Simulation summary

Crystal; Symmetry; Theory; Re(ε) at 633 nm; Im(ε) at 633 nm
SrSeBr; Cmce; r2SCAN+rVV10; 0.13; 0.52